First-principles data

scalar-relativistic PBE0 predicts that the Mg + Re system (two neutral atoms in free space) (lowest-energy electronic solution found, vs. two non-interacting atoms) (remark: not checked against measurements; lacks spin-orbit coupling, which matters here) has a two-body interaction energy at 2.6 Å separation of 0.065 eV.

scalar-relativistic MP2 predicts that the P + Ga system (two neutral atoms in free space) (lowest-energy electronic solution found, vs. two non-interacting atoms) (remark: not checked against measurements) has a two-body interaction energy at 0.2 Å separation of 8831.4 eV, a two-body interaction energy at 0.25 Å separation of 5522.1 eV, a two-body interaction energy at 0.3 Å separation of 3591.7 eV, a two-body interaction energy at 0.35 Å separation of 2414.8 eV, a two-body interaction energy at 0.4 Å separation of 1687.6 eV and a two-body interaction energy at 0.45 Å separation of 1223.5 eV.

scalar-relativistic PBE0 gives an isolated pair of neutral V and Y atoms (lowest electronic state found, relative to the separate atoms) (remark: not checked against measurements) a two-body interaction energy at 1.2 Å separation of 45.15 eV, a two-body interaction energy at 1.3 Å separation of 27.76 eV, a two-body interaction energy at 1.4 Å separation of 16.64 eV, a two-body interaction energy at 1.5 Å separation of 9.593 eV, a two-body interaction energy at 1.6 Å separation of 5.265 eV and a two-body interaction energy at 1.8 Å separation of 1.117 eV.

scalar-relativistic Hartree-Fock gives the Kr + Os system (two neutral atoms in free space) (lowest-energy electronic solution found, vs. two non-interacting atoms) (remark: not checked against measurements) a two-body interaction energy at 0.8 Å separation of 581.3 eV, a two-body interaction energy at 0.9 Å separation of 363.1 eV and a two-body interaction energy at 1 Å separation of 231.3 eV.

scalar-relativistic PBE0 predicts that the Ar + As system (two neutral atoms in free space) (lowest-energy electronic solution found, vs. two non-interacting atoms) (remark: not checked against measurements) has a two-body interaction energy at 0.2 Å separation of 11013.5 eV, a two-body interaction energy at 0.25 Å separation of 6742.2 eV, a two-body interaction energy at 0.3 Å separation of 4364.5 eV, a two-body interaction energy at 0.35 Å separation of 2981.3 eV, a two-body interaction energy at 0.4 Å separation of 2135.4 eV and a two-body interaction energy at 0.45 Å separation of 1575.0 eV.

scalar-relativistic MP2 predicts that the Ni + Tc system (two neutral atoms in free space) (lowest-energy electronic solution found, vs. two non-interacting atoms) (remark: not checked against measurements; less sure, as one determinant describes the pair poorly) has a two-body interaction energy at 0.8 Å separation of 308.3 eV, a two-body interaction energy at 0.9 Å separation of 181.0 eV, a two-body interaction energy at 1 Å separation of 108.1 eV, a two-body interaction energy at 1.1 Å separation of 64.05 eV, a two-body interaction energy at 1.2 Å separation of 37.00 eV and a two-body interaction energy at 1.8 Å separation of -1.672 eV.

scalar-relativistic LDA predicts that an isolated pair of neutral Co and Rh atoms (lowest electronic state found, relative to the separate atoms) (remark: not checked against measurements) has a two-body interaction energy at 1.3 Å separation of 19.13 eV, a two-body interaction energy at 1.4 Å separation of 9.144 eV, a two-body interaction energy at 1.5 Å separation of 3.159 eV, a two-body interaction energy at 1.6 Å separation of -0.341 eV, a two-body interaction energy at 1.8 Å separation of -3.904 eV and a two-body interaction energy at 2 Å separation of -4.812 eV.

scalar-relativistic MP2 gives the S + Sr system (two neutral atoms in free space) (lowest-energy electronic solution found, vs. two non-interacting atoms) (remark: not checked against measurements) a two-body interaction energy at 1.1 Å separation of 82.52 eV, a two-body interaction energy at 1.2 Å separation of 54.17 eV, a two-body interaction energy at 1.3 Å separation of 35.93 eV, a two-body interaction energy at 1.4 Å separation of 24.31 eV, a two-body interaction energy at 1.5 Å separation of 16.43 eV and a two-body interaction energy at 1.6 Å separation of 10.71 eV.